1. LiYOSe [P4/nmm]: r2SCAN with spin–orbit coupling valence-band spin-splitting energy 0.00 meV, α (VB spin splitting) 0.00 eV Å, CB spin splitting 0.00 meV, coefficient α of the linear-in-k spin splitting in the conduction band 0.00 eV Å
2. Rb2LiPO4 [Cmc21]: r2SCAN with spin–orbit coupling valence-band spin-splitting energy 0.00 meV, CB spin splitting 0.00 meV
3. RbVO2(HPO4) [Pbca]: r2SCAN with spin–orbit coupling valence-band spin-splitting energy 0.00 meV, α (VB spin splitting) 0.00 eV Å, CB spin splitting 0.00 meV, coefficient α of the linear-in-k spin splitting in the conduction band 0.00 eV Å
4. Rb2Mg2O3 [P2_1/c]: r2SCAN with spin–orbit coupling valence-band spin-splitting energy 0.00 meV, α (VB spin splitting) 0.00 eV Å, CB spin splitting 0.00 meV, coefficient α of the linear-in-k spin splitting in the conduction band 0.00 eV Å
5. La4Al2O9 [P2_1/c]: r2SCAN with spin–orbit coupling valence-band spin-splitting energy 0.00 meV, α (VB spin splitting) 0.00 eV Å, CB spin splitting 0.00 meV, coefficient α of the linear-in-k spin splitting in the conduction band 0.00 eV Å
6. C-type gallium metaphosphate: r2SCAN with spin–orbit coupling valence-band spin-splitting energy 0.00 meV, CB spin splitting 0.00 meV
7. Hf2ON2 [P1]: r2SCAN with spin–orbit coupling valence-band spin-splitting energy 29 meV, CB spin splitting 0.00 meV, coefficient α of the linear-in-k spin splitting in the conduction band 0.06 eV Å
8. KZnAuSe2 [Cmme]: r2SCAN with spin–orbit coupling valence-band spin-splitting energy 0.00 meV, α (VB spin splitting) 0.00 eV Å, CB spin splitting 0.00 meV, coefficient α of the linear-in-k spin splitting in the conduction band 0.00 eV Å
9. thallium pentasulfide (Tl2S5) [P2_12_12_1]: r2SCAN with spin–orbit coupling valence-band spin-splitting energy 40 meV, CB spin splitting 52 meV
10. NaSrPaO4 [Imma]: r2SCAN with spin–orbit coupling valence-band spin-splitting energy 0.00 meV, α (VB spin splitting) 0.00 eV Å, CB spin splitting 0.00 meV, coefficient α of the linear-in-k spin splitting in the conduction band 0.00 eV Å
11. SbI2Cl [Imm2]: r2SCAN with spin–orbit coupling valence-band spin-splitting energy 150 meV, CB spin splitting 0.00 meV
12. TlSbF4 [P2_1/c]: r2SCAN with spin–orbit coupling valence-band spin-splitting energy 0.00 meV, α (VB spin splitting) 0.00 eV Å, CB spin splitting 0.00 meV, coefficient α of the linear-in-k spin splitting in the conduction band 0.00 eV Å
13. BaAu2GeSe2S2 [C2]: r2SCAN with spin–orbit coupling valence-band spin-splitting energy 27 meV, α (VB spin splitting) 0.27 eV Å, CB spin splitting 7 meV, coefficient α of the linear-in-k spin splitting in the conduction band 0.26 eV Å
14. LiP4N7 [C2/c]: r2SCAN with spin–orbit coupling valence-band spin-splitting energy 0.00 meV, α (VB spin splitting) 0.00 eV Å, CB spin splitting 0.00 meV, coefficient α of the linear-in-k spin splitting in the conduction band 0.00 eV Å
15. ordered Na3Sb0.5P0.5 [P-6m2]: r2SCAN with spin–orbit coupling valence-band spin-splitting energy 0.00 meV, CB spin splitting 0.00 meV
16. RbAlTe2 [I4/mcm]: r2SCAN with spin–orbit coupling valence-band spin-splitting energy 0.00 meV, α (VB spin splitting) 0.00 eV Å, CB spin splitting 0.00 meV, coefficient α of the linear-in-k spin splitting in the conduction band 0.00 eV Å
17. Na2PdC2 [P-3m1]: r2SCAN with spin–orbit coupling valence-band spin-splitting energy 0.00 meV, α (VB spin splitting) 0.00 eV Å, CB spin splitting 0.00 meV, coefficient α of the linear-in-k spin splitting in the conduction band 0.00 eV Å
18. In(NH3)2F3 [C2/m]: r2SCAN with spin–orbit coupling valence-band spin-splitting energy 0.00 meV, α (VB spin splitting) 0.00 eV Å, CB spin splitting 0.00 meV, coefficient α of the linear-in-k spin splitting in the conduction band 0.00 eV Å
19. Ba7Sn(BO3)6 [R-3]: r2SCAN with spin–orbit coupling valence-band spin-splitting energy 0.00 meV, α (VB spin splitting) 0.00 eV Å, CB spin splitting 0.00 meV, coefficient α of the linear-in-k spin splitting in the conduction band 0.00 eV Å
20. AgPSe4 [C2/c]: r2SCAN with spin–orbit coupling valence-band spin-splitting energy 0.00 meV, α (VB spin splitting) 0.00 eV Å, CB spin splitting 0.00 meV, coefficient α of the linear-in-k spin splitting in the conduction band 0.00 eV Å
21. InGeS3 [P-31m]: r2SCAN with spin–orbit coupling valence-band spin-splitting energy 0.00 meV, α (VB spin splitting) 0.00 eV Å, CB spin splitting 0.00 meV, coefficient α of the linear-in-k spin splitting in the conduction band 0.00 eV Å
22. Y2WO4(TeO3)2 [C2/c]: r2SCAN with spin–orbit coupling valence-band spin-splitting energy 0.00 meV, α (VB spin splitting) 0.00 eV Å, CB spin splitting 0.00 meV, coefficient α of the linear-in-k spin splitting in the conduction band 0.00 eV Å
23. Na2Tl2P2S6 [C2/m]: r2SCAN with spin–orbit coupling valence-band spin-splitting energy 0.00 meV, α (VB spin splitting) 0.00 eV Å, CB spin splitting 0.00 meV, coefficient α of the linear-in-k spin splitting in the conduction band 0.00 eV Å
24. ordered LaI2.5Cl0.5 [Pm]: r2SCAN with spin–orbit coupling valence-band spin-splitting energy 7 meV, α (VB spin splitting) 0.13 eV Å, CB spin splitting 4 meV, coefficient α of the linear-in-k spin splitting in the conduction band 0.06 eV Å
25. Cs6PbCl8 [R-3]: r2SCAN with spin–orbit coupling valence-band spin-splitting energy 0.00 meV, α (VB spin splitting) 0.00 eV Å, CB spin splitting 0.00 meV, coefficient α of the linear-in-k spin splitting in the conduction band 0.00 eV Å
26. Ba9Sc2Si6O24 [R-3]: r2SCAN with spin–orbit coupling valence-band spin-splitting energy 0.00 meV, α (VB spin splitting) 0.00 eV Å, CB spin splitting 0.00 meV, coefficient α of the linear-in-k spin splitting in the conduction band 0.00 eV Å
27. LiAlSnO4 [Imma]: r2SCAN with spin–orbit coupling valence-band spin-splitting energy 0.00 meV, α (VB spin splitting) 0.00 eV Å, CB spin splitting 0.00 meV, coefficient α of the linear-in-k spin splitting in the conduction band 0.00 eV Å
28. YAcUO6 [P-31c]: r2SCAN with spin–orbit coupling valence-band spin-splitting energy 0.00 meV, α (VB spin splitting) 0.00 eV Å, CB spin splitting 0.00 meV, coefficient α of the linear-in-k spin splitting in the conduction band 0.00 eV Å
29. Cs3Tl2I3Br2 [I4/mmm]: r2SCAN with spin–orbit coupling valence-band spin-splitting energy 0.00 meV, α (VB spin splitting) 0.00 eV Å, CB spin splitting 0.00 meV, coefficient α of the linear-in-k spin splitting in the conduction band 0.00 eV Å
30. GeSiON2 [Cm]: r2SCAN with spin–orbit coupling valence-band spin-splitting energy 0.00 meV, CB spin splitting 0.00 meV
31. olivine-type lithium zinc iodide: r2SCAN with spin–orbit coupling valence-band spin-splitting energy 0.00 meV, α (VB spin splitting) 0.00 eV Å, CB spin splitting 0.00 meV, coefficient α of the linear-in-k spin splitting in the conduction band 0.00 eV Å
32. NaCuF4 [P2_1/c]: r2SCAN with spin–orbit coupling valence-band spin-splitting energy 0.00 meV, α (VB spin splitting) 0.00 eV Å, CB spin splitting 0.00 meV, coefficient α of the linear-in-k spin splitting in the conduction band 0.00 eV Å